DFT results

adsorbed CF2 on Si(111):CH3 with every surface Si site bearing one CH3, molecular adsorption, coverage 0.87 nm⁻² | RPBE-D3//r²SCAN+rVV10 (remark: not checked against measurements; at best metastable, as a reacted form is lower in r2SCAN+rVV10) | adsorption energy (negative if bound): -0.10 eV
m-zirconia, point defect F_O, O_3c site, charge state q = +1 | DFT (r2SCAN) | on-site force constant of F (softest direction): 2.7 eV/Å² | on-site force constant of F (intermediate direction): 8.2 eV/Å² | on-site force constant of F (stiffest direction): 14.9 eV/Å²
4H-silver in #194 | RPBE (remark: not checked against measurements) | electron-phonon coupling constant λ: 0.169 | transport electron-phonon coupling constant λ_tr (along a): 0.154 | transport electron-phonon coupling constant λ_tr (along c): 0.152 | logarithmic average phonon energy ω_log: 10.9 meV [lab value: Ag (Fm-3m): electron–phonon coupling constant = 0.1 (empirical, from tunnelling, Tc and specific heat)]
amorphous In-Ga-Zn oxide (In:Ga:Zn = 2:1:2), In atom (bonded to 6 O; 2.87 Å from the defect) at interstitial H (charge +1; as a hydroxyl; nearest metals In at 2.5 Å, In at 2.7 Å, In at 2.8 Å, Zn at 2.8 Å and In at 2.9 Å) | DFT (r2SCAN) (remark: such values missed their lab check, which had only other elements; a learned potential made the glass; includes a lasting rearrangement of the glass) | quadrupole coupling C_Q of ¹¹⁵In: 175 MHz | field-gradient asymmetry η: 0.55
amorphous InGaO_x (In/Ga = 2/1), In atom (bonded to 5 O; 2.61 Å from the defect) at interstitial H (charge -1; as H on metal; nearest metals In at 1.9 Å, Ga at 2.4 Å, In at 2.6 Å, Ga at 2.9 Å and In at 3.0 Å) | HSE06 on r²SCAN geometries (remark: such values missed their lab check, which had only other elements; a learned potential made the glass; usually not the lowest form at this charge) | quadrupole coupling C_Q of ¹¹⁵In: 185 MHz
WO2Cl2 + SiH3N(CH3)2 → WO2(N(CH3)2)Cl + SiH3Cl metathesis in the gas phase | ωB97X-D3(BJ) | W-Cl distance (reacting bond in the first reactant): 2.25 Å | W-Cl Mayer bond order (reacting bond in the first reactant): 1.09 | Hirshfeld charge on the W in the first reactant: 0.78 e | Si-N distance (reacting bond in the second reactant): 1.72 Å | Si-N Mayer bond order (reacting bond in the second reactant): 1.11 | Hirshfeld charge on the Si in the second reactant: 0.34 e
beta-Si3N4 in P63/m, Mg on Si's site, charge -2, no free-carrier scattering, 1e20 defects/cm³, averaged over directions | HSE06 (partly with r²SCAN force constants) + T-matrix and Boltzmann transport (remark: the same calculation in r2SCAN missed its lab check on dopants that give free carriers; the defect's scattering is probably a little low; this method makes the pure crystal's conductivity far too high; a defect's relative effect may be much too large) | reduction of the lattice thermal conductivity at 300 K: 48 %
amorphous SiO2 surface with a coverage of 4.1 OH/nm², etch step (*O)3Si(OH) + H3PO4(g) → (*O)2Si(OH)(OPO(OH)2) + *OH (H3PO4 breaking the Si-O back bond), Si center with Si-O distances of 1.59, 1.62, 1.64 and 1.65 Å before reaction, 1.65 Å bond cleaved, 1.45 nm² simulation cell | r²SCAN+rVV10 (remark: one patch of a glass that a learned potential made; one site of one small amorphous model; the surface is metastable, as it has a lower form; charges from the smooth valence density) | total Bader charge of the atoms that came from the gas (at the transition state): -0.10 e | total Bader charge of the atoms that came from the gas (with the products adsorbed): -0.09 e
gaseous Sb(vinyl)⁻, doublet, anion of: vinylantimony | ωB97X-D3(BJ) | Sb-C distance (center to ligand): 2.132 Å
amorphous HfO2 with 6.7 OH per nm², surface O atom (bonded to 2 Hf; accepting an H bond from N; 1.4 Å below the adsorbate-free surface's top heavy atom) beside reacted Sn(NMe2)4 (turned into C8H25N4Sn (with H from the slab, on Hf and O)), coverage 0.84 per nm² | PBEsol ΔSCF on r²SCAN+rVV10 geometries (remark: its lab check passed, but had no case like this; one small patch, and a learned potential made the glass; other products may be lower) | core-level O 1s binding energy (from the vacuum level of the adsorbate-free surface, calibrated to one measured line): 534.34 eV | core-level O 1s binding-energy shift (relative to the substrate's own line): -0.17 eV
amorphous InGaZnO4, O atom (bonded to 2 In and 1 Ga at 1.82 to 2.15 Å), no defects, quench #4 | HSE06 on r²SCAN geometries (remark: such values missed their lab check; a learned potential made the glass) | quadrupole coupling C_Q of ¹⁷O: 5.24 MHz
gas-phase reaction MoO2Br2 + SiH3OH → MoO(OSiH3)(OH)Br2, second reactant: a molecular model of a lone silanol, in its smallest model; surface modeled: silica | ωB97X-D3(BJ) | Hirshfeld charge on the Mo in the product: 0.89 e
reaction Ir(acac)* → Ir(CH3C(O)CC(CH3)O)* + H* on Ir(211), acac: acetylacetonate | RPBE//rev-vdW-DF2 | activation barrier from the adsorbed reactant: 0.56 eV
the gas-phase dissociative ionization e⁻ + GaMe2(SH) → GaMe2⁺ + SH + 2 e⁻ | ωB97M-V//ωB97X-D3(BJ) (remark: not checked against measurements) | thermochemical threshold energy at 0 K: 9.69 eV
BaAu5 in #191, after r2SCAN structural relaxation | r²SCAN with spin–orbit coupling + Boltzmann transport with a constant relaxation time (remark: the same calculation in r2SCAN missed its lab check on Hall coefficients for a constant mean free path; a component's sign depends on the scattering that is assumed; so anisotropic that a polycrystal's value can lie far from the mean) | ordinary weak-field Hall coefficient at 295 K (negative if electron-like) (field along a): -0.546 ×10⁻¹⁰ m³/C | ordinary weak-field Hall coefficient at 295 K (negative if electron-like) (field along c): -3.45 ×10⁻¹⁰ m³/C | ordinary weak-field Hall coefficient at 295 K (negative if electron-like) (averaged over directions): -1.51 ×10⁻¹⁰ m³/C
clean ruthenium (0001) surface, ordered monolayer of the carboxylic acid C13H23F3O2 (R-COOH → RCOO* + ½ H2, R = 12,12,12-trifluorododecyl), molecules packed at 3.17 per nm², 1 to a cell | rev-vdW-DF2 (remark: not checked against measurements) | reaction energy per molecule (from the uncoated surface and the gas, negative if favourable): -2.24 eV | reaction energy per area (from the uncoated surface and the gas, negative if favourable): -7.1 eV/nm² | work function of the uncoated surface: 5.34 eV
amorphous MoO3 with 4.1 OH per nm² (a model of molybdenum's native oxide), reaction Ru(tmm)(CO)3 → Ru(tmm)(CO)2* + CO (Ru(tmm)(CO)3 = tricarbonyl(trimethylenemethane)ruthenium) at a full inhibitor layer of (dimethylamino)trimethylsilane (bound by SiMe3(NMe2) + H* → SiC3H9* + C2H7N; 2.7 per nm²), less one molecule per cell,, 1.46 nm² cell | HSE06-D3(BJ)//r²SCAN+rVV10 (remark: not checked against measurements; from a constrained structure, not a true saddle; one patch of a glass that a learned potential made) | transition-state energy (relative to the separated reactants): 1.31 eV | shift of the transition-state energy by the inhibitor (inhibited less uninhibited surface, each at its best site): -0.01 eV
Si(NH2)2(OH)-N(SiH3)2 + H3PO4 reaction in water (Si–N bond breaking, silicon nitride cluster model), microsolvated by 3 extra waters, 1 mol/L etchant, associative route | ωB97M-V/SMD//B3LYP-D4 (remark: this method missed its lab check; the change with temperature is unreliable; probably overstates the barrier, as another protonated group would leave first; ωB97M-V's Si-N barriers are far below those from measured etch rates) | Gibbs energy barrier at 80 °C (largest rise from the reactants or any minimum reached first, even off the path): 55.7 kJ/mol | log10 of the Eyring rate per bond in s⁻¹ (80 °C, 1 mol/L of etchant): 4.6 | Gibbs energy barrier at 160 °C (largest rise from the reactants or any minimum reached first, even off the path): 56.5 kJ/mol | log10 of the Eyring rate per bond in s⁻¹ (160 °C, 1 mol/L of etchant): 6.1
B3 aluminum arsenide, point defect N_As, charge state 0, 1×10²⁰ defects per cm³ | PBEsol (partly with r²SCAN force constants) + T-matrix and Boltzmann transport (remark: the same calculation in r2SCAN missed its lab check) | lattice thermal conductivity at 300 K (with only the defect's mass change): 47.5 W/(m K) | lattice thermal conductivity at 300 K (with only the defect's force-constant change): 45.3 W/(m K)
gaseous MoI3, name: molybdenum triiodide | ωB97M-V//ωB97X-D3(BJ) | change in the cation's energy on relaxing from the neutral's geometry: -0.07 eV | change in the anion's energy on relaxing from the neutral's geometry: -0.61 eV
vacancy-compensated layered hexagonal Al0.67Sc0.33N (buckling fixed at zero, 18.8 cation% Ca, 6.25% of N sites vacant), zero external stress, random alloy modelled by one Al23Sc16Ca9N45 SQS | HSE06 on r²SCAN+rVV10 geometries (remark: not checked against measurements) | energy relative to the wurtzite phase: 54.6 meV per formula unit
AlCpI2 adsorbed on Al-terminated Al3Ti(110) | detailed balance with unit sticking on optB88-vdW//rev-vdW-DF2 (remark: the same calculation in rev-vdW-DF2 missed its lab check on binding energies; some starts fell apart, so it may be short-lived) | log10 of the desorption rate constant in s⁻¹ (200 °C): -7.3 | log10 of the desorption rate constant in s⁻¹ (300 °C): -2.9 | log10 of the desorption rate constant in s⁻¹ (400 °C): 0.1
the gas-phase dissociative electron attachment e⁻ + NHSiMe3 → (CH3)3SiN + H⁻, parent molecule: trimethylsilylaminyl radical | r²SCAN-D4//ωB97X-D3(BJ) (remark: not checked against measurements) | thermochemical threshold energy at 0 K: 3.38 eV
the reaction Mo(cyclo[CCHCHCHCHCH])(C6H6)* → Mo(C6H6)* + cyclo[CCHCHCHCHCH]* on Mo(110) | harmonic transition-state theory on r²SCAN+rVV10//rev-vdW-DF2 (remark: the same calculation in rev-vdW-DF2 missed its lab check on barriers; the barrier may be too low, as DFT didn't follow the whole path; the barrier may be far too high, as the path may not begin at the reactant's lowest pose) | log10 of the forward rate constant in s⁻¹ (200 °C): 0.4 | log10 of the forward rate constant in s⁻¹ (300 °C): 2.7 | log10 of the forward rate constant in s⁻¹ (400 °C): 4.3 | log10 of the backward rate constant in s⁻¹ (300 °C, per site at unit coverages): 5.6